DFT results

r2SCAN predicts that the fcc Cu Σ13 (320)[001] symmetric tilt grain boundary containing Pd (substituting for Cu 1.3 Å from the boundary plane, one solute atom per 0.69 nm²) (remark: this method missed its lab check) has a segregation energy relative to a substitutional site in bulk Cu (negative = favorable segregation) of -0.09 eV.